First-principles data

α-cristobalite SiO₂(101) with 4.9 single Si-OH groups per nm², reaction O-Hf(NEtMe)(OH)2* + H2O → O-Hf(OH)3* + HNEtMe (co-reactant's ligand exchange; following O-H* + Hf(NEtMe)4 → O-Hf(NEtMe)3* + HNEtMe and then O-Hf(NEtMe)3* + H2O → O-Hf(NEtMe)2(OH)* + HNEtMe and then O-Hf(NEtMe)2(OH)* + H2O → O-Hf(NEtMe)(OH)2* + HNEtMe; the grafted Hf is bonded to one O and one OH of the surface), 1.63 nm² cell by r²SCAN+rVV10 (remark: not checked against measurements) => adsorption energy before reaction (negative if bound) -0.76 eV, reaction energy (from the separated reactants to the separated products) -0.56 eV, reaction energy (from the separated reactants to the adsorbed products, before desorption) -1.67 eV, desorption energy of the gaseous product 1.10 eV
otherwise H-saturated Si(110), reaction AsH2C(CH3)3(g) → AsHC(CH3)3* + H* (dissociative adsorption) at two bonded surface atoms (bare Si and bare Si), 1.25 nm² cell by RPBE//r²SCAN+rVV10 (remark: not checked against measurements) => adsorption energy before reaction (negative if bound) -0.25 eV, reaction energy (from the separated reactants to the product) -1.34 eV, reaction energy (from the separated reactants to the product, at the best site found) -1.64 eV